Simulation summary

We ran TPSS on wurtzite GaN and found that its lowest optical phonon at the zone centre (negative if imaginary) is 126.2 cm⁻¹.